Task: estimate the scalar-relativistic r²SCAN result for an isolated pair of neutral Cl and Pb atoms (lowest electronic state found, the interaction energy over the bare nuclei's repulsion) (remark: not checked against measurements; lacks spin-orbit coupling, which matters here).
Answer: screening function (1 Å apart) 0.00832, screening function (1.1 Å apart) 0.00606, screening function (1.2 Å apart) 0.00442, screening function (1.3 Å apart) 0.00319, screening function (1.4 Å apart) 0.00224 and screening function (1.5 Å apart) 0.00152

Q: What does optB88-vdW//rev-vdW-DF2 give for the reaction cyclo[C(CH3)CH2CH2CHCH]* → MeCpH* + H* on Si-terminated PtSi(011) (axes b < a < c) (MeCpH: 1-methylcyclopentadiene) (remark: not checked against measurements)?
A: The reaction energy (each species adsorbed separately) is -0.42 eV.

Q: What does ωB97M-V//r²SCAN+rVV10 with a CCSD(T) cluster correction give for the reaction O-SiH2I* + H2O → O-SiH2(OH)* + HI (co-reactant's ligand exchange; following O-H* + SiH2I2 → O-SiH2I* + HI; the grafted Si is bonded to one O of the surface) on hydroxylated α-cristobalite SiO2(101) with 4.9 single silanols per nm² (A = 1.63 nm² per surface cell) (remark: r2SCAN+rVV10 missed its lab check on barriers; the saddle covers only part of the step)?
A: The activation barrier (from the adsorbed state) is 0.68 eV, the transition-state energy (relative to the separated reactants) is 0.02 eV and the reverse barrier (from an intermediate) is 0.70 eV.

Task: estimate the ωB97M-V//ωB97X-D3(BJ) result for gas-phase elimination of an atomic hydrogen anion from SiH(NSi2H6)⁻ to leave Si(NSi2H6) (remark: not checked against measurements).
Answer: dissociation energy at 0 K 3.20 eV

Q: What does scalar-relativistic CCSD(T) give for a pair of neutral Li and Ta atoms in vacuum (lowest potential curve found, separated-atom asymptote set to zero) (remark: not checked against measurements; lacks spin-orbit coupling, which matters here)?
A: The interaction energy (0.7 Å apart) is 121.2 eV, the interaction energy (0.8 Å apart) is 75.18 eV, the interaction energy (0.9 Å apart) is 47.27 eV, the interaction energy (1 Å apart) is 29.81 eV, the interaction energy (1.1 Å apart) is 18.91 eV and the interaction energy (1.2 Å apart) is 12.16 eV.

Task: estimate the optB88-vdW//r²SCAN+rVV10 result for the reaction [C4H7O2]* + HfCp(NMe2)3 → NMe2* + [C4H7O2]Hf(C5H5)(NMe2)2* (HfCp(NMe2)3 = (cyclopentadienyl)tris(dimethylamido)hafnium) at a full inhibitor layer of butanoic acid (bound by nPrCOOH + OH* → C4H7O2* + H2O; 5.0 per nm²), less one molecule per cell, on amorphous HfO2 surface bearing 6.7 OH groups per nm² (A = 1.19 nm² per cell) (remark: not checked against measurements; from a constrained structure, not a true saddle; one patch of a glass that a learned potential made).
Answer: transition-state energy (relative to the separated reactants) 2.99 eV and activation barrier (from the adsorbed state) 4.25 eV

Task: estimate the HSE06 on r²SCAN+rVV10 geometries result for Sc-substituted polar orthorhombic Hf0.5Zr0.5O2 with Sc on 6.25% of cation sites and 1.56% of the O sites vacant to compensate it (ε = 0% (biaxial), (001) film, Hf15Zr15Sc2O63 SQS supercell, uniform P reversal, oxygen moving across the cation planes via a Pbcm structure).
Answer: calculated band gap (at the transition state) 4.93 eV

Task: estimate the harmonic transition-state theory on RPBE//rev-vdW-DF2 result for Al(C2H5)Cl2(ads) → Al(C2H5)Cl(ads) + Cl(ads) on RhAl(110) with mixed Al/Rh termination.
Answer: log10 of the forward rate constant in s⁻¹ (200 °C) 11.6, log10 of the forward rate constant in s⁻¹ (300 °C) 11.7, log10 of the forward rate constant in s⁻¹ (400 °C) 11.9, log10 of the backward rate constant in s⁻¹ (300 °C, per site at unit coverages) 11.1 and log10 of the reaction probability per collision from the gas (300 °C) -0.1

Task: estimate the ωB97M-V//r²SCAN+rVV10 result for the reaction SiH2Cl2(g) → SiH2Cl* + Cl* (dissociative adsorption) at the two atoms of one dimer (bare Ge and bare Ge) on Si(001)-(2×1) with all other surface sites capped by H (A = 2.36 nm² per surface cell) (remark: r2SCAN+rVV10 missed its lab check on barriers).
Answer: activation barrier (from the adsorbed state) 0.42 eV, transition-state energy (relative to the separated reactants) -0.10 eV, reverse barrier 1.69 eV and overall barrier (largest rise from any state to a later one) 0.42 eV

Task: estimate the ωB97M-V/SMD//B3LYP-D4 with no outer waters result for the aqueous equilibrium [Si(OH)4] + C4H6O6 ⇌ [Si(C4H5O6)(OH)3] + H2O (ligand, in any protonation state: L-tartrate) (remark: not checked against measurements, and ωB97M-V/SMD's mean absolute error on binding constants is 8.1 log units).
Answer: log10 of the equilibrium constant at 25 °C -1.6 and standard Gibbs energy of reaction at 25 °C 9.1 kJ/mol

Task: estimate the ωB97M-V/C-PCM//B3LYP-D4 with no outer waters result for the aqueous half-reaction [Cu(OH)(H2O)5]²⁺ + H⁺ + e⁻ ⇌ [Cu(H2O)6]²⁺ (remark: the same calculation in ωB97M-V/SMD missed its lab check; a ligand is largely a radical, so the oxidation state is only formal).
Answer: standard reduction potential vs SHE 2.88 V

Q: What does r²SCAN+rVV10//rev-vdW-DF2 give for N atom transfer from adsorbed CH2N to the Si-terminated TaSi2(10-12) surface, leaving CH2* (remark: not checked against measurements; the surface itself rearranges)?
A: The reaction energy (each species adsorbed separately) is -0.58 eV.